* C, substitutional Ge in a sheet, sublattice concentration 1/32: r²SCAN+D3(BJ) electron affinity 4.25 eV
* SnGe3 (space group P3m1), (11-20) facet, H-passivated thin film, t = 4.2 Å: DFT (PBEsol) electron affinity 2.86 eV
* Si2CGe (space group P3m1), (11-20) facet, thickness t = 3.5 Å: DFT (PBE) electron affinity 4.44 eV
* MgGeN2 (space group P3m1), (11-20) facet, thickness t = 9.6 Å: PBEsol+D3 electron affinity 3.91 eV